Compound  Symmetry  Case  Method  Remark  Substitution energy [eV]
antiperovskite Ca₃SnO  #221  bismuth on the tin site, 1 in 8  MACE-MPA-0+D3(BJ) (machine-learned potential)  -  0.02
PdZnF6  R-3  Cd substituting for Zn, 1 in 4  DFT-HSE06  doubtful: it includes the strain energy of another functional's geometry  0.54
tetragonal Rh₄InSe₈  #119  chlorine on the selenium site (4-fold site), 1 in 16  DFT-r2SCAN  -  -0.70
monoclinic CaPt₂AuO₆  #12  fluorine on the oxygen site (3-fold site), 1 in 18  SevenNet-0 (machine-learned potential)  -  -0.58
Sr4TiCoO8  Cmmm  S substituting for O (next to 1 Co), 1 in 16  SOGGA  doubtful: it includes the strain energy of another functional's geometry  2.39
Pb5HgTe6  C2/m  Br substituting for Te (site 1 of 2), 1 in 24  GAM  doubtful: it includes the strain energy of another functional's geometry  -1.48
ZrW4O12  I4/mmm  Mo substituting for W, 1 in 8  vdW-DF2  -  0.24
tetragonal InGa₂AlP₄  #82  cadmium on the aluminum site, 1 in 4  DFT-r2SCAN  -  2.03
monoclinic AgBiF₅  #15  gold on the silver site, 1 in 4  DFT-HSE06  doubtful: the cell isn't fully relaxed  -0.93
HfPd6Ag  P4/mmm  Li substituting for Pd (next to 4 Ag and 8 Pd), 1 in 24  DFT-r2SCAN  -  -0.59
hexagonal SrAg₂Al₃  #191  zinc on the silver site, 1 in 12  DFT (LDA)  doubtful: it includes the strain energy of another functional's geometry  0.22
thortveitite-type Y₂Si₂O₇  -  scandium on the yttrium site, 1 in 6  BEEF-vdW  -  0.51